{"formula": "tetragonal Br2Cs5O2Rb", "sg": "I4/mmm, #139", "xc": "MACE-MPA-0 (machine-learned potential)", "remark": "doubtful: the cell and its end members may not have kept one structure", "mixing energy relative to Rb3OBr and Cs3OBr in the Pm-3m structure [meV per atom]": 3.073}